{"formula": "Mn at the (11-21)[1-100] symmetric tilt grain boundary in hcp Ru", "case": "1.19 solute atoms per nm²", "xc": "DFT-r2SCAN", "remark": "this method missed its lab check", "segregation energy from its most stable site in bulk Ru (negative if bound) (most stable site) [eV]": -0.37}